crystal, method, Curie temperature TC from atomistic spin MC [K], experiment
rhombohedral La₂NiMnO₆, UppASD, 397, La2NiMnO6 (B-site ordered perovskite): Curie temperature 280 K